DFT results

DFT-LDA gives Ag substituting for In in Hf2Nb2In (I4/mmm) (1 in 5) (remark: doubtful: it includes the strain energy of another functional's geometry) an energy of substitution of 0.45 eV.
MACE-MPA-0 (machine-learned potential) predicts that a Rb2Te5(110) slab (#12) (20.2 Å thick film) has a surface energy γ of 0.12 J/m2.
mBEEF gives Sr2La6LiMg3 (#107) (remark: doubtful: it includes the strain energy of another functional's geometry) an enthalpy of formation of 0.01 eV per atom.
r2SCAN meta-GGA gives a neutral Ag interstitial in Mg5LaAg4 (P4/mmm) (40-atom cell) a D(E) averaged from about 0.4 eV below to about 0.4 eV above EF of 0.376 states/eV per atom.
vdW-DF gives a SrMgZn2F8(010) slab (#65) (10.6 Å thick film) an electron affinity of 2.84 eV.
HISS gives a Pd6Al5(001) slab (#71) (19.3 Å thick film) (remark: doubtful: it includes the strain energy of another functional's geometry) a surface energy γ of 1.44 J/m2.
DFT-LDA predicts that a neutral missing chromium atom (v(Cr)) in CrGe2F6 (#2) (36-site supercell) has a net spin magnetic moment per cell of 10 μB and a largest atomic spin magnetic moment of 3.962 μB.
EAM (force field) predicts that TiCoAl (#63) (remark: doubtful: it relaxed to a cell whose proportions differ from the given one's by over 8%) has a mean atomic volume of 15.1 A^3/atom.
r2SCAN meta-GGA predicts that a (010) surface slab of IrRhAl4 (film thickness ~7 Å, plane indexed on the ordered lattice, Co replacing the outermost Al atoms) (remark: doubtful) has a spin polarization ratio near the Fermi energy of -21.99 %.
MS0 gives the neutral oxygen interstitial (O(i)) in In6AlP5Sb2 (#1) (28-site supercell) a computed max. energy gap near EF of 0.600 eV and a computed ε(lowest unoccupied) − ε(highest occupied) of 0.600 eV.
HSEsol predicts that the (100) surface of SrPdAl3 (I4mm) (13.0 Å film) (remark: doubtful: it includes the strain energy of another functional's geometry) has a surface energy γ of 1.17 J/m2.
HISS gives a PuRh3(111) slab (#221) (11.4 Å thick film) a D(E) averaged from about 0.2 eV below to about 0.2 eV above EF of 1.011 states/eV per atom.